Computed values

## hexagonal CuYGe (P6_3mc), in the YAuGe lattice
LDA (VWN) results
density of states within about 0.2 eV of the Fermi level: 0.167 states/eV per atom

## tetragonal CdAuCs2I (P4/nmm)
DFT-r2SCAN results
remark: without LO-TO splitting
top optical phonon: 121 cm-1

## Ir3PtGa4 (P4/mmm)
DFT-HSE06 results
density of states within about 0.2 eV of the Fermi level: 0.156 states/eV per atom

## hexagonal MgPdSr (P-6m2)
SevenNet-l3i5 (machine-learned potential) results
lowest optical phonon at the zone centre (negative if imaginary): 56.55 cm⁻¹

## monoclinic Al4GaAs5 (Cm)
PET-MAD-S 1.6 (machine-learned potential) results
lowest optical phonon at the zone centre (negative if imaginary): 78.48 cm⁻¹

## monoclinic Al3GaN2P2 (Pm), +4.5% uniaxial deformation along [001], cell otherwise fixed
revM06 results
theoretical smallest direct gap: 2.909 eV

## monoclinic SnGa4O8 (C2/m)
MACE-MPA-0 (machine-learned potential) results
energy of formation: -2.0 eV/atom

## rhombohedral Cd5S4Te (R3m)
MACE-MPA-0 (machine-learned potential) results
bulk modulus: 45 GPa

## cubic Ag7Ir (Fm-3m), -1.5% isotropic strain within the (001) plane
DFT-HSE06 results
theoretical band gap: 0.0 eV

## tetragonal CuTaGe2 (P4/mmm)
MS1 results
volume: 15 Å³/atom

## trigonal Al3Ga2InSb6 (P3m1), under 1 GPa
DFT (LDA) results
theoretical band gap: 0.2 eV

## rhombohedral YTlS2 (R3m)
DFT-HSE06 results
theoretical smallest direct gap: 3.321 eV